Relaxed structures from a DFT study of interstitial O near the interface of amorphous Al2O3 on amorphous In3GaZn2O8

They can include metastable forms and reference structures, such as a clean host or a free molecule. Learned potentials proposed many of the starting structures, and made any amorphous part.

A periodic cell (Al104Ga20In60O317Zn40, charge -1, net moment 1 μB), relaxed in HSE06:
541
Lattice="11 11 0 -11 11 0 0 0 26.1985" pbc="T T T"
O -3.457 9.45 0.233
O 0.338 10.042 0.202
O 0.364 21.101 0.212
O 7.537 9.463 0.262
In -2.694 14.511 0.304
In -2.741 3.521 0.399
In 2.591 3.747 0.634
O -5.461 7.173 0.626
O 5.558 7.159 0.604
In 2.588 14.744 0.668
Zn -4.069 11.204 0.815
Zn 6.914 11.22 0.805
Zn -7.404 11.337 0.753
Zn 3.608 11.336 0.784
O -1.745 5.171 1.021
O -1.739 16.154 1.041
Ga -5.238 16.27 1.033
Ga -5.254 5.29 1.055
In 3.492 7.451 1.098
O 1.332 7.699 1.143
In -1.608 9.077 1.068
O -5.014 14.174 1.108
In 3.466 18.463 1.094
O 1.318 18.73 1.144
In -1.62 20.113 1.113
O 6.004 14.191 1.152
O 3.884 5.209 1.404
In 0.118 5.999 1.417
O 3.877 16.216 1.426
In 0.098 17.033 1.407
Zn 0.073 2.419 1.617
Zn 0.051 13.412 1.585
O -1.797 2.267 1.719
O -7.722 9.678 1.742
O 3.28 9.662 1.749
O -1.825 13.254 1.683
O -7.704 13.03 1.907
O 3.316 13.028 1.931
Zn -9.659 9.725 1.957
Zn 1.341 9.702 1.95
O 1.059 3.992 2.264
O 1.067 14.934 2.282
O -1.53 7.488 2.407
O -5.143 11.118 2.428
O 5.863 11.128 2.445
O -1.55 18.489 2.413
O -2.141 10.487 2.567
O 8.866 10.515 2.601
O -10.129 11.808 2.591
O 0.87 11.786 2.556
Zn -2.515 5.723 2.725
Zn -2.532 16.703 2.722
O -4.454 5.663 2.755
In -5.63 13.122 2.752
In 5.367 13.128 2.787
O -4.473 16.65 2.753
O -7.086 7.263 3.149
O 3.925 7.257 3.153
Zn 4.147 5.162 3.414
Zn 4.122 16.167 3.425
Ga -0.666 11.082 3.478
Ga 10.341 11.093 3.526
Ga -8.638 12.546 3.486
Ga 2.346 12.531 3.474
Zn -2.13 13.7 3.516
Zn -2.115 2.703 3.552
O 0.575 6.502 3.619
In -6.739 9.437 3.58
O 0.255 9.437 3.642
In 4.263 9.435 3.588
O 0.572 17.488 3.595
O 0.256 20.441 3.634
O -3.838 12.947 3.946
O -1.548 4.49 4.028
O 7.169 12.959 3.962
O -1.56 15.476 4.027
Ga -0.796 7.733 4.12
Ga -0.796 18.719 4.112
O -4.862 8.927 4.192
O 6.141 8.928 4.199
In -3.742 10.697 4.161
In 7.264 10.698 4.171
O -6.258 14.487 4.159
O 4.74 14.507 4.192
In 0.658 4.434 4.31
Zn 2.325 7.091 4.295
O -7.48 11.337 4.291
O 3.513 11.33 4.295
In 0.649 15.419 4.304
Zn 2.314 18.091 4.292
O -0.958 1.48 4.64
In -4.563 6.898 4.574
In 6.438 6.898 4.585
O -0.981 12.455 4.601
O 2.681 5.257 4.826
O 2.668 16.256 4.833
O 1.774 2.583 4.896
O 1.77 13.561 4.889
O -2.46 7.137 5.002
O -2.457 18.135 5.004
O -8.059 8.687 5.228
O 2.929 8.689 5.238
Zn 1.172 9.482 5.408
Zn 1.189 20.486 5.388
O -2.21 10.158 5.619
O 8.826 10.175 5.61
In -4.704 13.879 5.608
In 6.316 13.88 5.63
O -4.133 4.99 5.677
O -4.145 15.992 5.676
O -0.182 8.102 5.907
O -0.155 19.091 5.881
Zn -6.682 11.511 6.048
O -4.665 11.497 5.994
Zn 4.33 11.495 6.046
O 6.352 11.492 6.002
In -2.034 4.969 6.064
In -2.038 15.96 6.06
In 3.114 14.865 6.217
In 3.093 3.908 6.254
O 0.117 4.863 6.286
O -5.817 6.941 6.263
O 5.154 6.931 6.256
O 0.116 15.861 6.273
Zn 1.155 1.613 6.547
In -1.85 12.04 6.484
In 9.16 12.043 6.514
Zn 1.16 12.576 6.531
O -6.509 13.402 6.605
O 4.519 13.378 6.609
O -2.904 13.938 6.741
O -2.886 2.943 6.768
In -2.145 8.392 6.848
In -2.11 19.399 6.838
O 1.125 10.645 6.899
O -9.847 10.67 6.865
Zn 0.36 6.578 7.075
In -7.106 8.24 7.118
In 3.881 8.244 7.123
Zn 0.373 17.573 7.063
Zn -5.134 5.47 7.306
Zn -5.144 16.47 7.308
O -0.41 2.059 7.515
O -0.416 13.081 7.45
O -1.663 6.407 7.646
O -6.677 10.268 7.584
O 4.319 10.273 7.596
O -1.654 17.399 7.635
O 2.106 2.85 7.786
O 2.127 13.802 7.752
O 1.76 7.752 7.886
O 7.168 8.738 7.937
O 1.789 18.767 7.853
O -3.817 8.734 8.029
In -4.554 10.745 7.997
In 6.446 10.757 8.008
O 4.154 4.725 8.073
O 4.167 15.701 8.052
Ga 0.924 20.475 8.215
Ga 0.908 9.459 8.258
O -2.636 11.552 8.402
O 8.367 11.559 8.432
In -7.004 13.529 8.701
In 4.004 13.508 8.694
O -0.822 20.114 8.745
In -3.226 13.768 8.841
O -4.181 4.814 8.908
O -0.831 9.148 8.863
O -5.052 12.719 8.907
O 5.963 12.713 8.938
In 7.779 13.788 8.872
O -4.191 15.818 8.912
In 0.343 3.027 9.143
In 0.353 13.988 9.103
O -6.62 8.019 9.222
O 4.373 7.999 9.203
Zn -2.376 16.584 9.249
Zn -2.383 5.608 9.267
O -1.577 14.827 9.701
O -1.582 3.857 9.759
Zn 2.22 7.499 9.842
In 6.543 8.13 9.826
O -9.197 9.639 9.835
In -7.056 10.073 9.825
Zn 2.231 18.523 9.808
In -4.454 8.16 9.949
O 1.839 9.617 9.851
In 3.971 10.064 9.858
O -7.724 12.018 9.923
In 4.765 5.236 10.039
O 3.305 12.02 9.962
In 4.771 16.208 10.013
O -4.95 10.202 10.182
O 6.08 10.153 10.158
In -1.73 11.074 10.205
In 9.247 11.137 10.245
O -0.11 1.312 10.348
O -0.09 12.254 10.271
Ga -0.881 19.075 10.316
O -2.526 7.192 10.448
Ga -0.891 8.081 10.429
O 1.785 14.778 10.367
O -2.523 18.212 10.376
O 1.708 3.841 10.456
O 0.483 17.924 10.617
O 0.481 6.939 10.705
Zn 1.561 11.425 10.658
Zn -9.448 11.464 10.666
O -6.464 14.281 10.696
O 4.575 14.261 10.698
Zn -5.066 12.583 10.879
O -3.039 12.669 10.869
Zn 5.931 12.662 10.937
O 7.956 12.723 10.924
O 3.16 17.318 11.016
O 3.164 6.335 11.072
O -5.033 6.455 11.126
O 5.97 6.53 11.111
O -1.179 20.534 11.502
O -1.219 9.526 11.604
Ga 2.944 13.841 11.561
Ga -8.08 13.918 11.593
In 1.37 16.343 11.819
In -1.853 13.991 11.884
In -1.814 3.007 11.961
In 1.329 5.394 11.958
O -7.305 9.511 11.992
O 3.711 9.538 12.027
Zn -3.178 17.478 12.136
Zn -3.167 6.403 12.19
In -6.556 7.447 12.268
In 4.463 7.489 12.294
O -8.907 12.422 12.297
O 2.093 12.366 12.285
O -0.179 14.976 12.379
O -3.094 15.605 12.54
O -0.24 4.081 12.578
O -4.771 8.506 12.604
O -5.666 12.212 12.637
O -3.05 4.575 12.741
O 6.207 8.543 12.737
Zn -5.526 10.308 12.733
O 5.36 12.222 12.704
Zn 5.497 10.331 12.827
O 2.877 15.168 12.827
O 2.856 4.214 12.887
O -0.974 1.417 13.313
O -0.983 12.399 13.264
Ga -1.099 20.006 13.295
Ga -1.126 8.984 13.418
O -2.322 18.629 13.485
Ga 0.849 1.51 13.615
O -2.335 7.57 13.562
In -8.557 9.436 13.643
Ga 0.831 12.444 13.579
In 2.447 9.429 13.681
O 0.593 19.401 13.743
O 0.591 8.418 13.805
O 3.421 7.522 14.026
O 0.824 16.694 13.953
O 3.382 18.512 13.986
O 0.822 5.75 14.123
Ga -5.145 13.116 14.112
Al -0.072 15.223 14.099
Ga 5.916 13.025 14.233
O -5.342 14.95 14.192
Al -3.495 15.265 14.222
Al -0.1 4.297 14.318
O -3.319 13.454 14.298
O 5.654 14.861 14.297
Al -3.507 4.223 14.406
Zn 3.841 4.569 14.395
Zn 3.812 15.425 14.391
O -9.645 10.981 14.525
O 7.721 13.426 14.497
In -3.977 8.436 14.557
In 7.114 8.516 14.61
O -4.856 10.309 14.622
O 1.375 10.989 14.564
O 6.36 10.474 14.69
O 0.921 13.904 14.697
O 0.911 2.922 14.783
O 9.423 9.957 14.825
O -1.68 9.96 14.907
O -1.602 15.511 14.916
Al 0.693 18.086 14.932
Al 0.689 7.171 15.088
In -1.912 12.113 15.142
In 9.174 12.103 15.242
O -1.561 4.528 15.337
O -3.731 16.725 15.335
O -3.783 5.672 15.447
O -7.984 9.359 15.705
O 3.092 9.411 15.729
Al -7.416 7.606 15.839
O -5.905 12.586 15.764
O -5.476 7.636 15.934
Al 3.659 7.656 15.877
O 5.236 12.559 15.946
O 3.976 16.739 15.911
Al -2.038 16.909 15.934
O -0.845 18.239 15.859
O 4.077 5.785 15.955
O -0.788 7.386 16.022
O 5.625 7.701 15.955
Al -2.191 6.272 16.164
Al -9.199 10.535 16.231
Al -5.067 11.054 16.167
O 1.864 17.853 16.195
O 3.008 3.56 16.294
O 1.957 6.923 16.259
Al 1.832 10.543 16.278
Al 6.162 11.071 16.311
O 2.978 14.504 16.269
Al -1.254 19.966 16.295
Al -5.322 5.813 16.424
Al 5.801 5.865 16.427
Al 1.192 13.633 16.448
O -2.996 8.098 16.529
Al -1.354 9.135 16.524
O -3.458 11.647 16.527
Al 1.229 2.673 16.552
O 8.06 8.535 16.63
O -0.643 13.056 16.62
O -0.615 2.11 16.718
Al 2.385 5.227 16.712
Al 2.331 16.17 16.703
O 7.835 11.445 16.796
O -8.945 12.144 16.849
O 2.02 12.164 16.915
Al -6.461 13.872 16.896
O 0.273 20.727 16.912
O 0.669 4.383 17.026
O 0.374 9.716 16.957
Al 4.501 13.843 16.967
O 0.627 15.279 17.051
Al -1.256 3.73 17.238
O -5.213 15.144 17.198
O 5.672 15.159 17.258
O -5.54 9.83 17.354
O 5.511 9.871 17.42
Al -4.54 8.219 17.47
Al 6.529 8.296 17.503
Al -1.229 14.495 17.471
O -2.143 16.06 17.483
O -2.157 5.288 17.683
O -2.182 10.344 17.667
O 8.027 13.961 17.778
O -7.191 7.75 17.859
O 3.879 7.783 17.885
O -2.901 13.752 17.913
O -4.5 6.375 18.003
O -4.378 17.446 17.961
Al -3.789 4.493 18.134
Al -3.702 15.303 18.132
O -8.417 10.267 18.197
Al -6.935 9.399 18.339
O 2.624 10.305 18.253
Al -2.962 11.983 18.25
Al 7.913 12.31 18.328
Al 4.1 9.434 18.365
O -6.745 12.988 18.373
O 2.551 5.329 18.465
O 4.177 13.036 18.476
O 2.512 16.308 18.451
Al 0.821 20.643 18.646
O 1.45 2.607 18.731
Al 0.876 9.645 18.69
Al -8.443 12.141 18.668
Al 2.519 12.154 18.753
O 1.418 13.587 18.897
Al 2.672 17.966 18.949
Al 1.072 4.413 19.041
Al 2.724 6.989 18.955
O -0.784 3.555 19.102
O -4.484 11.538 19.142
Al 1.086 15.376 19.111
O 1.302 19.022 19.138
O 1.369 8.036 19.218
O -4.244 8.521 19.217
O 6.474 11.675 19.17
O -0.782 14.524 19.242
O 6.816 8.573 19.259
O -0.788 9.117 19.323
O 9.32 11.94 19.343
O -0.859 20.131 19.268
Al -0.122 1.907 19.446
O 0.039 5.81 19.444
O -10.219 11.244 19.509
O -1.666 11.988 19.547
O 0.027 16.776 19.472
O 0.803 11.228 19.611
Al -0.109 12.88 19.649
Al -3.824 6.814 19.706
Al -3.795 17.828 19.664
O -3.554 4.777 19.893
Al -1.587 5.089 19.87
Al -0.334 7.472 19.931
Al -5.868 12.531 19.882
O -3.502 15.755 19.858
Al -0.349 18.473 19.905
O -2.104 6.857 20.038
Al 5.062 12.585 19.983
Al -1.572 16.066 20
O -2.086 17.829 20.023
O -6.487 9.392 20.129
O 4.531 9.405 20.157
Al -4.607 10 20.248
Al 9.465 10.41 20.237
Al 6.372 10.043 20.282
Al -1.505 10.388 20.273
O -7.611 11.915 20.342
O 3.345 11.927 20.443
O 3.458 6.801 20.548
O 3.404 17.811 20.542
O 1.824 4.34 20.878
O -5.102 6.425 20.903
O 5.949 6.429 20.877
O -5.097 13.874 20.9
O 1.829 15.35 20.925
O 5.884 13.874 20.992
O -3.019 10.141 21.051
O 7.963 10.265 21.056
O 0.445 1.943 21.202
Al -6.209 7.806 21.28
Al 4.834 7.804 21.299
Al -4.877 15.677 21.299
Al 6.118 15.671 21.333
Al -7.207 10.533 21.443
Al -10.063 11.233 21.405
O -5.407 11.403 21.368
O 5.565 11.406 21.393
O 0.451 12.915 21.368
O -8.925 9.882 21.531
Al 3.792 10.526 21.495
Al 0.95 11.194 21.507
O -1.19 4.671 21.58
Al 2.938 5.512 21.616
O 0.137 7.449 21.644
O 2.087 9.843 21.591
O 0.157 18.476 21.607
O 10.402 10.454 21.709
O -1.206 15.66 21.689
Al 2.928 16.539 21.66
O -0.594 10.41 21.77
O -4.877 8.812 21.965
O 6.162 8.833 21.975
Al 1.355 3.121 22.053
Al 1.393 14.132 22.119
O 4.358 4.589 22.19
Al -4.543 12.757 22.224
O 4.333 15.603 22.237
Al 6.495 12.719 22.314
Al 1.704 8.152 22.394
Al 1.681 19.2 22.386
Al 0.089 5.76 22.482
Al 0.113 16.805 22.549
O -7.404 8.293 22.58
O 3.62 8.26 22.594
Al -3.449 9.511 22.624
Al 7.545 9.629 22.643
O -2.868 13.214 22.719
O 8.156 13.323 22.692
O -3.836 4.873 22.842
O 1.874 6.295 22.782
O -3.836 15.816 22.82
O 1.884 17.36 22.812
Al -2.179 4.137 22.959
O -8.252 13.437 22.976
O 2.755 13.42 23.046
Al -2.236 14.976 22.953
O 0.6 4.042 23.305
O -7.026 10.94 23.256
O 3.97 10.931 23.312
O 0.671 15.103 23.343
Al -0.562 9.942 23.44
O -10.01 11.464 23.401
Al -0.556 21.061 23.408
O -2.035 8.846 23.453
O 8.964 8.973 23.465
O 1.004 11.396 23.483
Al -6.869 14.411 23.494
Al 4.129 14.417 23.537
O -3.956 10.988 23.608
O 7.01 11.114 23.567
O -1.21 5.862 23.747
O -5.431 13.376 23.655
O 5.575 13.41 23.705
Al -8.369 11.874 23.836
O -1.066 17.042 23.814
O 0.741 8.776 23.871
Al 2.636 11.864 23.912
O 0.724 19.861 23.86
O -6.037 6.431 24.121
O 5.016 6.434 24.083
Al -4.489 5.757 24.244
Al -6.913 7.891 24.207
Al 4.134 7.891 24.217
Al -2.641 12.217 24.208
Al -4.433 16.764 24.225
Al -5.621 10.771 24.325
Al 5.404 10.803 24.347
Al 8.54 12.547 24.261
Al -1.782 7.345 24.418
Al -1.754 18.467 24.417
O -1.669 3.368 24.601
O -1.214 11.245 24.565
O 9.828 11.361 24.561
O -1.666 14.516 24.592
O -3.483 7.109 24.84
O -5.672 9.082 24.814
O 5.361 9.1 24.818
O -3.451 18.137 24.817
Al 0.066 3.84 24.949
Al 0.06 14.887 24.953
Al 0.529 0.616 25.347
Al 0.497 11.595 25.345
O -6.994 14.38 25.275
O 4.003 14.389 25.322
O 2.807 8.021 25.354
O 2.774 19.054 25.351
O -8.65 11.622 25.513
O -4.417 4.624 25.6
Al 1.001 8.384 25.627
O 2.323 11.637 25.589
O -3.555 12.758 25.624
Al -5.328 13.556 25.576
Al 5.679 13.583 25.601
O -4.391 15.626 25.58
Al 0.981 19.447 25.627
O 7.452 12.797 25.655
O -0.765 7.751 25.791
Al -4.499 8.202 25.812
Al 6.527 8.205 25.811
O -5.826 11.74 25.802
O 5.181 11.756 25.835
O 0.385 13.321 25.819
O -0.782 18.854 25.829
O 0.459 2.331 25.856
O 1.022 4.93 25.958
O 1.03 15.927 26.005
